Crystal & Case & Theory & Nearest-neighbour distance from the molecule's H to surface Zr [Å] & net Bader charge on the adsorbed molecule [e] \\
\hline
hydroxylated m-ZrO2(-111) surface (4.5 bridging OH/nm²) & H2 adsorbed on a full inhibitor layer of bis(dimethylamino)dimethylsilane (bound by SiMe2(NMe2)2 + H* → SiC4H12N* + C2H7N; 2.3 per nm²), 1.33 nm² periodic slab model & r2SCAN+rVV10 & 2.73 & -0.01 \\